Computed values

We ran HSE06 on the (1 1 0) face of Ag$_5$Au (space group P4/mmm) (8.2-Å-thick slab) (remark: doubtful: it includes the strain energy of another functional's geometry) and found that its surface formation energy is 0.86 J m⁻².
When a (10$\bar{1}$0) thin film of AuGa (roughly 10 Å in thickness, outermost Ga sites occupied by Si) is calculated with PBEsol, the WF is 4.72 eV.
We ran LDA on the (1 0 0) face of calcium tungsten oxide (space group I4$_1$/amd) (11.0-Å-thick slab) and found that its valence band maximum below the vacuum level is 7.87 eV.
We ran PBEsol on a neutral Pt vacancy (site 2 of 3) in SrPt3 (space group R-3m) (36-atom cell) and found that its electronic density of states near the Fermi level (within about 0.4 eV) is 0.562 states/eV per atom.
When a (001) thin film of IrNb (~10 Å thick) is calculated with vdW-DF, the electronic density of states near the Fermi level (within about 0.2 eV) is 0.791 states/eV per atom.
We ran SCAN+rVV10 on the (100) surface of GaAl4As4Sb (space group I-4m2) (8.2 Å film) and found that its conduction band minimum below the vacuum level is 4.17 eV.
When indium replacing magnesium (In$_{\mathrm{Mg}}$) in antiperovskite CCo$_3$Mg (space group Pm$\bar{3}$m) (x_In = 25%) is calculated with PBEsol+SOC, the electronic density of states near the Fermi level (within about 0.4 eV) is 0.954 states/eV per atom, the net μ$_{spin}$ per cell is 3.257 μB, the largest on-site spin moment is 0.303 μB and the largest orbital moment magnitude on any atom is 0.036 μB.
When the (100) surface of Cr2AlB2 (space group Cmmm) (5.8 Å film) is calculated with PBEsol, the electronic density of states near the Fermi level (within about 0.2 eV) is 0.529 states/eV per atom, the spin polarisation of the electronic states near the Fermi level is 50.70 % and the largest on-site spin moment is 1.817 μB.
When the (11$\bar{2}$0) face of CoNi$_4$Pd (space group P3m1) (5.1-Å-thick slab) is calculated with PBEsol, the surface formation energy is 2.40 J m⁻².
When Co$_4$Fe (space group R$\bar{3}$m) is calculated with optB88-vdW (remark: doubtful: it includes the strain energy of another functional's geometry), the ΔE$_f$ is 0.05 eV atom⁻¹.
When the (1 0 0) face of CaCoRuSi$_2$ (space group I$\bar{4}$m2) (12.0-Å-thick slab) is calculated with MS-B86bl (remark: doubtful: it includes the strain energy of another functional's geometry), the surface formation energy is 1.93 J m⁻².
We ran HSE12s on GeMnTa (space group P$\bar{6}$2m) (remark: doubtful: the result may owe much to the strain of another method's geometry) and found that its net spin moment is 1.12 μB per atom.